Calculated properties

- Ag2HgSiSeTe3 in Cm: r²SCAN volume 30 A^3/atom
- orthorhombic AlNi4 in Imma: r²SCAN volume 11 A^3/atom
- CoCu2Pd6 in Immm: PBEsol volume 14 A^3/atom
- monoclinic Al4Co3 in C2/m: PBEsol volume 13 A^3/atom